Computed values

With rev-vdW-DF2, we obtain for CH₃NHCH₂ on W(110) (remark: this method missed its lab check) a formation energy (against CH4(g), NH3(g) and H2(g)) of 0.48 eV.